Calculated properties

film of cubic TaN(100) on tetragonal BaSe3(100) / r²SCAN+rVV10 (remark: this method failed a lab check: work of separation) / work of separation: 1.60 J/m²
film of hexagonal NbN(10-10) on monoclinic CuAl(001) / r²SCAN+rVV10 / work of separation: 2.79 J/m² / shortest distance across: 1.91 Å / contact potential: 1.56 eV